First-principles data

(101̄1) 3R-AgRhO₂ surface, terminated by half a layer of Ag, with O beneath / DFT (r2SCAN) / average surface stress (fxx + fyy)/2 (positive in tension) 0.7 N/m
BiTeSe3 [P21/m], (102) surface, ending in Te over BiSe / r2SCAN+rVV10 / average surface stress (fxx + fyy)/2 (positive in tension) 0.7 N/m